First-principles data

cubic Ca3SiO5 (#215); TM; ΔH_f: -3.04 eV atom⁻¹ [expt.: Ca3SiO5 (phase not stated): formation enthalpy = -688.4 kcal/mol (298 K)]
orthorhombic Al3B2As5 (#44); TM; ΔH_f: -0.10 eV atom⁻¹
orthorhombic Sc2SiGe (#38); PET-OMAD-S (machine-learned potential); ΔH_f: -0.91 eV atom⁻¹
tetragonal Au4Ga3 (#139); DFT (r2SCAN); ΔH_f: -0.14 eV atom⁻¹
orthorhombic NiCu (#38); r2SCAN+rVV10; ΔH_f: 0.07 eV atom⁻¹
LaZnGe (Imma); optB88-vdW (remark: doubtful: it includes the strain energy of another functional's geometry); ΔH_f: -0.58 eV atom⁻¹
orthorhombic La2RhPd (#38); DFT (r2SCAN); ΔH_f: -0.83 eV atom⁻¹
Sn3Bi2Se6 (P-31m); DFT (r2SCAN); ΔH_f: -0.35 eV atom⁻¹
cubic W3Co (#223); DFT-PBEsol; ΔH_f: 0.13 eV atom⁻¹
tetragonal V7W (#139); hybrid DFT (HSE06); ΔH_f: -0.02 eV atom⁻¹
monoclinic CuCdAlS3 (#8); hybrid DFT (HSE06) (remark: doubtful: it includes the strain energy of another functional's geometry); ΔH_f: -0.87 eV atom⁻¹
orthorhombic WPt2 (#63); DFT (LDA); ΔH_f: -0.37 eV atom⁻¹
rhombohedral Ge5S2Se3 (#166); SevenNet-0 (machine-learned potential); ΔH_f: -0.18 eV atom⁻¹
monoclinic Ca3In6Bi2Sb (#12); DFT-PBEsol; ΔH_f: -0.43 eV atom⁻¹
orthorhombic Pb2MnO3 (#71); DFT-PBEsol (remark: not the ground state); ΔH_f: -1.11 eV atom⁻¹
rhombohedral Ca3La2 (#166); PET-OMat-S (machine-learned potential); ΔH_f: 0.02 eV atom⁻¹
monoclinic Ta3NbC2 (#6); PET-OMAD-S (machine-learned potential); ΔH_f: -0.63 eV atom⁻¹
trigonal Ra2ZnF6 (#164); r2SCAN+D3(BJ)-ATM; ΔH_f: -3.64 eV atom⁻¹
cubic ZrAgNi4 (#216); DFT-PBEsol; ΔH_f: -0.37 eV atom⁻¹
cubic Sr3InO (#221); SevenNet-l3i5 (machine-learned potential); ΔH_f: -1.33 eV atom⁻¹
Hf6NiAl2 (P-62m); hybrid DFT (HSE06); ΔH_f: -0.36 eV atom⁻¹
tetragonal Mo2NbSi2 (#127); DFT (r2SCAN); ΔH_f: -0.37 eV atom⁻¹
rhombohedral BaZrP2 (#166); GAM; ΔH_f: -0.61 eV atom⁻¹
orthorhombic Zr2VSi2Ge (#65); r2SCAN+rVV10; ΔH_f: -0.45 eV atom⁻¹